Relaxed structures from a DFT study of HCO adsorbed on Ru(0001) precovered with 0.6 cymene per nm²

They can include metastable forms and reference structures, such as a clean host or a free molecule. Learned potentials proposed many of the starting structures, and made any amorphous part.

A slab (C11H15ORu100), relaxed in rev-vdW-DF2 with the first 50 atoms held:
127
Lattice="13.5531 0 0 -6.7765 11.7373 0 0 0 25" pbc="T T F"
Ru 0 1.565 6
Ru 2.711 1.565 6
Ru 5.421 1.565 6
Ru 8.132 1.565 6
Ru 10.842 1.565 6
Ru -1.355 3.912 6
Ru 1.355 3.912 6
Ru 4.066 3.912 6
Ru 6.777 3.912 6
Ru 9.487 3.912 6
Ru -2.711 6.26 6
Ru 0 6.26 6
Ru 2.711 6.26 6
Ru 5.421 6.26 6
Ru 8.132 6.26 6
Ru -4.066 8.607 6
Ru -1.355 8.607 6
Ru 1.355 8.607 6
Ru 4.066 8.607 6
Ru 6.776 8.607 6
Ru -5.421 10.955 6
Ru -2.711 10.955 6
Ru 0 10.955 6
Ru 2.711 10.955 6
Ru 5.421 10.955 6
Ru 1.355 0.782 8.138
Ru 4.066 0.782 8.138
Ru 6.777 0.782 8.138
Ru 9.487 0.782 8.138
Ru 12.198 0.782 8.138
Ru 0 3.13 8.138
Ru 2.711 3.13 8.138
Ru 5.421 3.13 8.138
Ru 8.132 3.13 8.138
Ru 10.843 3.13 8.138
Ru -1.355 5.477 8.138
Ru 1.355 5.477 8.138
Ru 4.066 5.477 8.138
Ru 6.777 5.477 8.138
Ru 9.487 5.477 8.138
Ru -2.711 7.825 8.138
Ru 0 7.825 8.138
Ru 2.711 7.825 8.138
Ru 5.421 7.825 8.138
Ru 8.132 7.825 8.138
Ru -4.066 10.172 8.138
Ru -1.355 10.172 8.138
Ru 1.355 10.172 8.138
Ru 4.066 10.172 8.138
Ru 6.777 10.172 8.138
Ru 8.134 1.569 10.248
Ru -0.004 1.564 10.279
Ru 2.706 1.558 10.268
Ru 5.421 1.556 10.286
Ru 10.841 1.568 10.274
Ru -1.355 3.914 10.28
Ru 1.353 3.914 10.275
Ru 4.06 3.913 10.279
Ru 6.776 3.918 10.275
Ru 9.489 3.907 10.277
Ru -2.715 6.256 10.275
Ru -0.001 6.252 10.263
Ru 2.71 6.26 10.275
Ru 5.42 6.262 10.272
Ru 8.124 6.259 10.267
Ru -4.061 8.612 10.271
Ru -1.36 8.607 10.266
Ru 1.355 8.609 10.286
Ru 4.069 8.609 10.278
Ru 6.779 8.608 10.265
Ru -5.417 10.957 10.271
Ru -2.718 10.959 10.271
Ru 0.002 10.96 10.274
Ru 2.71 10.955 10.274
Ru 5.416 10.953 10.263
Ru 1.33 0.804 12.338
Ru 12.241 0.762 12.327
Ru 0.007 3.126 12.339
Ru 2.695 3.122 12.332
Ru -1.366 5.478 12.335
Ru 1.356 5.478 12.337
Ru 4.048 5.494 12.329
Ru 6.778 5.526 12.333
Ru 9.496 5.519 12.326
Ru -2.717 7.786 12.335
Ru -0.001 7.809 12.348
Ru 2.726 7.82 12.341
Ru 5.426 7.829 12.337
Ru 8.134 7.83 12.334
Ru 4.096 10.142 12.332
Ru 6.786 10.164 12.333
Ru 4.04 0.802 12.389
Ru 6.787 0.798 12.359
Ru 9.531 0.757 12.415
Ru 10.885 3.149 12.36
Ru 5.375 3.155 12.356
Ru 8.135 3.175 12.377
Ru 1.374 10.126 12.36
Ru -4.108 10.151 12.41
Ru -1.36 10.15 12.405
H -0.016 9.343 13.455
C -2.718 10.92 13.788
H 5.073 3.263 14.27
C 9.592 2.275 14.392
C 8.276 0.22 14.467
C 7.041 0.98 14.515
C 8.382 3.065 14.545
C 9.571 0.838 14.566
C 7.105 2.426 14.615
H 10.538 2.788 14.652
H 6.702 5.218 14.731
H 1.435 10.9 14.759
H 6.177 0.468 14.941
H 8.501 4.079 14.926
H 11.678 0.563 14.997
O -2.716 11.009 14.99
C 5.885 3.197 15.092
H 3.935 10.803 15.067
C 10.697 0.146 15.287
C 6.165 4.638 15.509
H 5.218 5.164 15.695
H 4.695 1.506 15.871
C 5.116 2.463 16.204
H 10.585 0.273 16.38
H 6.769 4.67 16.43
H 4.282 3.093 16.544
H 5.782 2.276 17.061

A slab (C11H15ORu100), relaxed in rev-vdW-DF2 with the first 50 atoms held:
127
Lattice="13.5531 0 0 -6.7765 11.7373 0 0 0 25" pbc="T T F"
Ru 0 1.565 6
Ru 2.711 1.565 6
Ru 5.421 1.565 6
Ru 8.132 1.565 6
Ru 10.842 1.565 6
Ru -1.355 3.912 6
Ru 1.355 3.912 6
Ru 4.066 3.912 6
Ru 6.777 3.912 6
Ru 9.487 3.912 6
Ru -2.711 6.26 6
Ru 0 6.26 6
Ru 2.711 6.26 6
Ru 5.421 6.26 6
Ru 8.132 6.26 6
Ru -4.066 8.607 6
Ru -1.355 8.607 6
Ru 1.355 8.607 6
Ru 4.066 8.607 6
Ru 6.776 8.607 6
Ru -5.421 10.955 6
Ru -2.711 10.955 6
Ru 0 10.955 6
Ru 2.711 10.955 6
Ru 5.421 10.955 6
Ru 1.355 0.782 8.138
Ru 4.066 0.782 8.138
Ru 6.777 0.782 8.138
Ru 9.487 0.782 8.138
Ru 12.198 0.782 8.138
Ru 0 3.13 8.138
Ru 2.711 3.13 8.138
Ru 5.421 3.13 8.138
Ru 8.132 3.13 8.138
Ru 10.843 3.13 8.138
Ru -1.355 5.477 8.138
Ru 1.355 5.477 8.138
Ru 4.066 5.477 8.138
Ru 6.777 5.477 8.138
Ru 9.487 5.477 8.138
Ru -2.711 7.825 8.138
Ru 0 7.825 8.138
Ru 2.711 7.825 8.138
Ru 5.421 7.825 8.138
Ru 8.132 7.825 8.138
Ru -4.066 10.172 8.138
Ru -1.355 10.172 8.138
Ru 1.355 10.172 8.138
Ru 4.066 10.172 8.138
Ru 6.777 10.172 8.138
Ru 8.134 1.569 10.248
Ru -0.004 1.564 10.28
Ru 2.706 1.558 10.268
Ru 5.421 1.556 10.285
Ru 10.841 1.568 10.274
Ru -1.355 3.914 10.28
Ru 1.352 3.914 10.275
Ru 4.06 3.913 10.279
Ru 6.776 3.918 10.276
Ru 9.488 3.907 10.278
Ru -2.715 6.256 10.275
Ru -0.001 6.252 10.263
Ru 2.71 6.26 10.275
Ru 5.42 6.262 10.272
Ru 8.123 6.259 10.267
Ru -4.061 8.611 10.271
Ru -1.36 8.607 10.266
Ru 1.355 8.609 10.286
Ru 4.069 8.609 10.278
Ru 6.779 8.608 10.265
Ru -5.417 10.957 10.271
Ru -2.718 10.959 10.271
Ru 0.002 10.96 10.274
Ru 2.71 10.955 10.274
Ru 5.416 10.953 10.263
Ru 1.33 0.804 12.338
Ru 12.24 0.762 12.327
Ru 0.006 3.126 12.339
Ru 2.695 3.122 12.333
Ru -1.366 5.478 12.335
Ru 1.355 5.478 12.337
Ru 4.048 5.493 12.329
Ru 6.777 5.526 12.333
Ru 9.496 5.519 12.326
Ru -2.717 7.785 12.335
Ru -0.001 7.809 12.348
Ru 2.726 7.82 12.341
Ru 5.426 7.829 12.337
Ru 8.133 7.83 12.334
Ru 4.096 10.142 12.331
Ru 6.785 10.164 12.333
Ru 4.039 0.8 12.389
Ru 6.786 0.796 12.359
Ru 9.53 0.757 12.414
Ru 5.375 3.153 12.357
Ru 8.135 3.175 12.376
Ru 10.885 3.15 12.36
Ru 1.375 10.125 12.36
Ru -4.109 10.151 12.409
Ru -1.361 10.15 12.405
H -0.019 9.344 13.456
C -2.718 10.915 13.788
H 5.056 3.25 14.261
C 9.579 2.286 14.392
C 8.281 0.218 14.466
C 7.04 0.969 14.516
C 8.362 3.065 14.545
C 9.571 0.848 14.566
C 7.09 2.414 14.616
H 10.52 2.807 14.652
H 6.671 5.204 14.756
H 1.448 10.898 14.758
H 6.18 0.449 14.94
H 8.473 4.08 14.927
H 11.681 0.59 14.992
O -2.722 10.999 14.99
C 5.863 3.177 15.09
H 3.949 10.823 15.074
C 10.704 0.168 15.287
C 6.133 4.614 15.524
H 5.182 5.133 15.707
H 4.667 1.475 15.834
C 5.084 2.427 16.184
H 10.594 0.301 16.379
H 4.246 3.052 16.523
H 6.729 4.639 16.451
H 5.742 2.228 17.045

A slab (C11H15ORu100), relaxed in rev-vdW-DF2 with the first 50 atoms held:
127
Lattice="13.5531 0 0 -6.7765 11.7373 0 0 0 25" pbc="T T F"
Ru 0 1.565 6
Ru 2.711 1.565 6
Ru 5.421 1.565 6
Ru 8.132 1.565 6
Ru 10.842 1.565 6
Ru -1.355 3.912 6
Ru 1.355 3.912 6
Ru 4.066 3.912 6
Ru 6.777 3.912 6
Ru 9.487 3.912 6
Ru -2.711 6.26 6
Ru 0 6.26 6
Ru 2.711 6.26 6
Ru 5.421 6.26 6
Ru 8.132 6.26 6
Ru -4.066 8.607 6
Ru -1.355 8.607 6
Ru 1.355 8.607 6
Ru 4.066 8.607 6
Ru 6.776 8.607 6
Ru -5.421 10.955 6
Ru -2.711 10.955 6
Ru 0 10.955 6
Ru 2.711 10.955 6
Ru 5.421 10.955 6
Ru 1.355 0.782 8.138
Ru 4.066 0.782 8.138
Ru 6.777 0.782 8.138
Ru 9.487 0.782 8.138
Ru 12.198 0.782 8.138
Ru 0 3.13 8.138
Ru 2.711 3.13 8.138
Ru 5.421 3.13 8.138
Ru 8.132 3.13 8.138
Ru 10.843 3.13 8.138
Ru -1.355 5.477 8.138
Ru 1.355 5.477 8.138
Ru 4.066 5.477 8.138
Ru 6.777 5.477 8.138
Ru 9.487 5.477 8.138
Ru -2.711 7.825 8.138
Ru 0 7.825 8.138
Ru 2.711 7.825 8.138
Ru 5.421 7.825 8.138
Ru 8.132 7.825 8.138
Ru -4.066 10.172 8.138
Ru -1.355 10.172 8.138
Ru 1.355 10.172 8.138
Ru 4.066 10.172 8.138
Ru 6.777 10.172 8.138
Ru 6.778 3.909 10.249
Ru 2.708 10.969 10.249
Ru -0.002 1.563 10.272
Ru 2.708 1.569 10.267
Ru 5.423 1.565 10.276
Ru 8.128 1.569 10.279
Ru 10.838 1.558 10.266
Ru -1.351 3.913 10.276
Ru 1.35 3.909 10.274
Ru 4.06 3.913 10.28
Ru 9.484 3.915 10.278
Ru -2.712 6.26 10.283
Ru -0.007 6.255 10.275
Ru 2.705 6.265 10.289
Ru 5.425 6.259 10.295
Ru 8.135 6.251 10.272
Ru -4.066 8.607 10.277
Ru -1.361 8.611 10.272
Ru 1.361 8.613 10.277
Ru 4.065 8.624 10.271
Ru 6.771 8.607 10.265
Ru -5.42 10.954 10.281
Ru -2.713 10.955 10.274
Ru -0.003 10.954 10.284
Ru 5.414 10.957 10.258
Ru 9.529 0.739 12.334
Ru 1.357 0.786 12.342
Ru 4.034 0.753 12.328
Ru 12.206 0.781 12.338
Ru 0.009 3.12 12.338
Ru 2.665 3.108 12.328
Ru 10.881 3.112 12.336
Ru -1.351 5.48 12.336
Ru 1.327 5.475 12.335
Ru 9.524 5.507 12.347
Ru -2.717 7.823 12.341
Ru -0.002 7.821 12.337
Ru 2.66 7.833 12.329
Ru 8.161 7.85 12.326
Ru -4.069 10.167 12.341
Ru -1.351 10.178 12.339
Ru 1.346 10.175 12.332
Ru 6.812 10.195 12.324
Ru 6.777 0.738 12.358
Ru 5.386 3.104 12.36
Ru 8.184 3.103 12.426
Ru 4.016 5.481 12.361
Ru 6.792 5.488 12.355
Ru 5.436 7.844 12.356
Ru 4.077 10.158 12.476
H 3.857 5.955 14.269
C 4.465 9.398 14.258
C 6.844 2.368 14.363
O 5.098 8.303 14.425
C 5.579 3.069 14.51
H 10.909 3.382 14.486
C 8.064 4.488 14.462
C 6.813 5.231 14.504
H 6.824 1.291 14.623
C 8.111 3.049 14.574
C 5.568 4.502 14.559
H 8.966 5.05 14.744
H 9.354 1.339 14.868
H 4.728 2.523 14.925
H 6.834 6.237 14.935
C 4.322 5.205 15.003
H 4.141 9.905 15.195
H 3.526 4.506 15.286
C 9.181 2.315 15.379
C 10.512 3.046 15.475
H 4.546 5.896 15.833
H 11.284 2.396 15.909
H 10.437 3.957 16.091
H 7.739 1.412 16.772
C 8.655 2.018 16.795
H 8.431 2.957 17.327
H 9.411 1.47 17.375

A slab (C11H15ORu100), relaxed in rev-vdW-DF2 with the first 50 atoms held:
127
Lattice="13.5531 0 0 -6.7765 11.7373 0 0 0 25" pbc="T T F"
Ru 0 1.565 6
Ru 2.711 1.565 6
Ru 5.421 1.565 6
Ru 8.132 1.565 6
Ru 10.842 1.565 6
Ru -1.355 3.912 6
Ru 1.355 3.912 6
Ru 4.066 3.912 6
Ru 6.777 3.912 6
Ru 9.487 3.912 6
Ru -2.711 6.26 6
Ru 0 6.26 6
Ru 2.711 6.26 6
Ru 5.421 6.26 6
Ru 8.132 6.26 6
Ru -4.066 8.607 6
Ru -1.355 8.607 6
Ru 1.355 8.607 6
Ru 4.066 8.607 6
Ru 6.776 8.607 6
Ru -5.421 10.955 6
Ru -2.711 10.955 6
Ru 0 10.955 6
Ru 2.711 10.955 6
Ru 5.421 10.955 6
Ru 1.355 0.782 8.138
Ru 4.066 0.782 8.138
Ru 6.777 0.782 8.138
Ru 9.487 0.782 8.138
Ru 12.198 0.782 8.138
Ru 0 3.13 8.138
Ru 2.711 3.13 8.138
Ru 5.421 3.13 8.138
Ru 8.132 3.13 8.138
Ru 10.843 3.13 8.138
Ru -1.355 5.477 8.138
Ru 1.355 5.477 8.138
Ru 4.066 5.477 8.138
Ru 6.777 5.477 8.138
Ru 9.487 5.477 8.138
Ru -2.711 7.825 8.138
Ru 0 7.825 8.138
Ru 2.711 7.825 8.138
Ru 5.421 7.825 8.138
Ru 8.132 7.825 8.138
Ru -4.066 10.172 8.138
Ru -1.355 10.172 8.138
Ru 1.355 10.172 8.138
Ru 4.066 10.172 8.138
Ru 6.777 10.172 8.138
Ru 5.417 6.26 10.248
Ru -0.003 1.565 10.273
Ru 2.704 1.563 10.281
Ru 5.424 1.564 10.295
Ru 8.132 1.566 10.279
Ru 10.849 1.569 10.275
Ru -1.357 3.908 10.27
Ru 1.349 3.914 10.267
Ru 4.068 3.916 10.275
Ru 6.773 3.917 10.269
Ru 9.484 3.914 10.265
Ru -0.002 6.249 10.277
Ru -2.715 6.253 10.276
Ru 2.709 6.253 10.278
Ru 8.13 6.262 10.276
Ru -4.069 8.61 10.28
Ru -1.352 8.616 10.29
Ru 1.35 8.612 10.277
Ru 4.066 8.612 10.272
Ru 6.776 8.604 10.278
Ru -5.426 10.954 10.276
Ru -2.712 10.957 10.264
Ru 0.002 10.958 10.27
Ru 2.709 10.954 10.256
Ru 5.419 10.955 10.268
Ru 1.353 0.774 12.342
Ru 4.019 0.82 12.331
Ru 9.519 0.798 12.332
Ru 12.191 0.774 12.341
Ru -0.003 3.127 12.34
Ru 2.683 3.105 12.33
Ru 5.419 3.104 12.349
Ru 8.158 3.105 12.325
Ru 10.839 3.125 12.337
Ru 1.319 5.449 12.331
Ru -1.358 5.474 12.341
Ru 9.528 5.46 12.329
Ru -2.721 7.821 12.34
Ru -0.023 7.774 12.328
Ru -4.065 10.167 12.337
Ru 4.054 10.213 12.328
Ru 6.777 10.208 12.333
Ru 6.775 0.824 12.393
Ru 4.037 5.459 12.367
Ru 6.819 5.46 12.411
Ru 2.672 7.848 12.358
Ru 8.176 7.842 12.352
Ru 5.421 7.859 12.363
Ru -1.363 10.11 12.399
Ru 1.354 10.164 12.402
C 0.111 10.48 13.999
H 2.357 8.097 14.21
O -0.219 11.726 14.271
C 5.506 4.787 14.414
C 6.756 6.886 14.41
C 4.253 5.512 14.529
C 5.519 7.641 14.523
C 6.785 5.448 14.554
C 4.257 6.952 14.61
H 5.473 3.718 14.69
H 7.679 7.427 14.684
H 3.409 4.961 14.942
H 5.603 8.647 14.934
H 0.061 9.802 14.876
H 7.974 3.702 15.034
H 8.884 5.235 15.047
C 3.015 7.693 15.082
H 1.638 5.987 15.232
H 3.858 9.718 15.22
C 7.911 4.774 15.29
C 2.025 6.813 15.85
C 3.324 8.985 15.845
H 1.158 7.416 16.155
H 2.385 9.46 16.161
H 7.757 4.855 16.382
H 3.927 8.773 16.743
H 2.493 6.394 16.755
